DFT results

formula, space group, case, functional, remark, quadrupole coupling eQVzz/h of ²⁷Al [MHz], field-gradient asymmetry η, net spin on the atom (in its Voronoi cell) [electrons], net s spin on the atom (in its PAW sphere) [electrons], net p spin on the atom (in its PAW sphere) [electrons], net d spin on the atom (in its PAW sphere) [electrons]
alpha-aluminum(III) oxide, #167, "complex of a Hf dopant on an Al site and an Al-site vacancy, charge +1, spin 3/2, about C1 symmetry, nucleus: Al with 6 O at 1.83 to 1.96 Å, 3.71 Å from the atom with the most spin", HSE06, the ground state is unsure, -2.96, 0.58, -0.009, -0.004, -0.007, -0.001